DFT results

Task: estimate the HSE06 result for Sc on Sn's site in rutile SnO2 in P42/mnm (charge 0, spin 1/2, about Cs symmetry, nucleus: Sn with 6 O at 2.00 to 2.16 Å, 2.16 Å from the atom with the most spin) (remark: the isotropic part lacks core polarization).
Answer: principal ¹¹⁹Sn hyperfine coupling constant of smallest magnitude 111 MHz, ¹¹⁹Sn HFC tensor principal value (second largest in magnitude) 115 MHz and largest-magnitude principal value of the ¹¹⁹Sn hyperfine tensor 127 MHz